Simulation summary

| Compound | Case | Functional | Remark | Result |
|---|---|---|---|---|
| the aqueous oxidation of the Si-Si bond of Si(OSiH3)2(SiH3)-SiH3 (a cluster model of silicon under its native oxide) by H2O2 | 3 further explicit waters, etchant at 1 mol/L, multistep oxidation | r2SCAN-D4/SMD//B3LYP-D4 | this method missed its lab check | free energy of activation ΔG<sub>act</sub> (25 °C, max. rise from reactants or any prior minimum) 59.3 kJ/mol; per-bond log10 TST rate (rate in s⁻¹) for 1 M etchant at T = 25 °C 2.4 |
| the aqueous cleavage of the Si-O bond of SiF-O at a corner of the cage Si4O6, whose other corners bear H (a cluster model of SiO2) by F⁻ | 3 further explicit waters, etchant at 1 mol/L, associative path | r2SCAN-D4/SMD//B3LYP-D4 | this method missed its lab check; rough, as its top isn't a saddle | free energy of activation ΔG<sub>act</sub> (25 °C, max. rise from reactants or any prior minimum) 40.1 kJ/mol; per-bond log10 TST rate (rate in s⁻¹) for 1 M etchant at T = 25 °C 5.8 |
| aqueous cleavage of the Si-N bond of Si(NH2)2(OH)-NHSiH3 (a cluster model of silicon nitride) by water (helped by acetic acid) | explicit solvation by 3 further H2O, 1 mol dm⁻³ etchant, associative mechanism as an alternative to the lowest route found | LC-ωPBE-D3(BJ)/SMD//B3LYP-D4 | this method missed its lab check; ωB97M-V's Si-N barriers are far below those from measured etch rates | free energy of activation ΔG<sub>act</sub> (25 °C, max. rise from reactants or any prior minimum) 59.8 kJ/mol |
| the aqueous cleavage of the Si-C bond of Si(OSiH3)3-CH3 (a cluster model of a low-k organosilicate) by H3PO4 | 3 further explicit waters, etchant at 1 mol/L, an alternative to the lowest path found, associative path | PBE0-D3(BJ)/SMD//B3LYP-D4 | this method missed its lab check | free energy of activation ΔG<sub>act</sub> (25 °C, max. rise from reactants or any prior minimum) 190.1 kJ/mol |